missing O atom with S added, near the boundary of amorphous Al2O3 on amorphous In3GaZn2O8, 0.4 Å into the amorphous Al2O3 from interface 1 / HISS (remark: one site in one model; the same calculation in HSE06 missed its lab check) / thermodynamic charge-state transition energy (+2/0) measured from the valence band top of amorphous In3GaZn2O8 2.24 eV
an In vacancy near the interface of amorphous HfO2 on amorphous In3GaZn2O8, 3.2 Å into the amorphous In3GaZn2O8 from interface 1 / HSE06 (remark: one site in one model; the glass itself may hold the carrier; includes a wider rearrangement of the stack; a broken-symmetry spin state; this method missed its lab check) / thermodynamic charge-state transition energy (+2/+1) measured from the valence band top of amorphous In3GaZn2O8 0.16 eV